Q: What does PET-MAD-S 1.6+D3(BJ) (machine-learned potential) give for the (110) surface of zinc-blende HgSe (F-43m) (10.9 Å film)?
A: The surface energy is 0.33 J/m².

Q: What does PET-OMat-S (machine-learned potential) give for BaNi2PAs (100) (I4mm) (4.0 Å thick film)?
A: The surface energy is 0.60 J/m².

Q: What does PET-MAD-S 1.6 (machine-learned potential) give for the (10-10) surface of Hg2SSe (P63mc) (3.8 Å film)?
A: The surface energy is 0.18 J/m².

Q: What does RPBE give for HfTiGe2Si2 (100) (C2) (4.4 Å thick film) (remark: doubtful: it includes the strain energy of another functional's geometry)?
A: The surface energy is 1.12 J/m².

Q: What does DFT (PBEsol) give for tetragonal MoGe2 (001) (16.4 Å thick film)?
A: The surface energy is 1.75 J/m².

Task: estimate the DFT (LDA) result for the (110) surface of Fe3Sn (Fm-3m) (4.2 Å film) (remark: doubtful: it includes the strain energy of another functional's geometry).
Answer: surface energy 1.89 J/m²

Q: What does DFT (PBEsol) give for VNbN2 (11-20) (P-6m2) (4.3 Å thick film)?
A: The surface energy is 3.20 J/m².

Q: What does DFT (PBE) give for Zn2GeO4 (110) (I-42d) (7.6 Å thick film) (remark: doubtful: it includes the strain energy of another functional's geometry)?
A: The surface energy is 0.82 J/m².

Task: estimate the PET-OMAD-S (machine-learned potential) result for In3Sr (0001) (P6_3/mmc) (5.0 Å thick film).
Answer: surface energy 0.56 J/m²

Task: estimate the DFT (r2SCAN) result for the (100) surface of Ir2B3 (C2/m) (5.2 Å film) (remark: doubtful: it includes the strain energy of another functional's geometry).
Answer: surface energy 1.75 J/m²

Task: estimate the DFT (PBEsol) result for the (100) surface of BaPtSi3 (I4mm) (4.4 Å film).
Answer: surface energy 0.99 J/m²

Task: estimate the DFT (PBEsol) result for GeSiO4 (100) (Pmn2_1) (4.1 Å thick film) (remark: doubtful: it includes the strain energy of another functional's geometry).
Answer: surface energy 2.41 J/m²

Task: estimate the RPBE result for the (11-20) surface of InGaAsSb (R3m) (6.4 Å film) (remark: doubtful: it includes the strain energy of another functional's geometry).
Answer: surface energy 0.24 J/m²

Task: estimate the SevenNet-0 (machine-learned potential) result for Cu2TeSe (11-20) (P-6m2) (8.1 Å thick film).
Answer: surface energy 0.03 J/m²

Q: What does SevenNet-l3i5 (machine-learned potential) give for Pb4SnSe5 (010) (R-3m) (6.4 Å thick film)?
A: The surface energy is 0.42 J/m².

Q: What does DFT (r2SCAN) give for Ti2Mo5 (001) (C2/m) (13.9 Å thick film)?
A: The surface energy is 3.24 J/m².

Q: What does DFT (PBEsol) give for PtO (101) (P4_2/mmc) (10.7 Å thick film)?
A: The surface energy is 1.01 J/m².

Task: estimate the DFT (PBEsol) result for B2 NiAl (110) (Pm-3m) (12.1 Å thick film).
Answer: surface energy 1.81 J/m²

Q: What does SevenNet-0 (machine-learned potential) give for C14 CaMg2 (10-10) (5.4 Å thick film)?
A: The surface energy is 0.42 J/m².

Task: estimate the MACE-MPA-0 (machine-learned potential) result for the (11-20) surface of CuPt-ordered GaAlAs2 (R3m) (12.2 Å film).
Answer: surface energy 0.62 J/m²

Task: estimate the DFT (LDA) result for In2GaSb3 (010) (Imm2) (13.5 Å thick film) (remark: doubtful: it includes the strain energy of another functional's geometry).
Answer: surface energy 0.55 J/m²

Task: estimate the DFT (r2SCAN) result for Ta2W2Mo3 (110) (C2/m) (8.7 Å thick film).
Answer: surface energy 3.42 J/m²

Task: estimate the DFT (PBE) result for CsRbSnF6 (11-20) (P3m1) (12.4 Å thick film) (remark: doubtful: it includes the strain energy of another functional's geometry).
Answer: surface energy 0.25 J/m²

Task: estimate the PET-MAD-S 1.6 (machine-learned potential) result for Na4SbVAs4 (010) (I222) (14.0 Å thick film).
Answer: surface energy 0.37 J/m²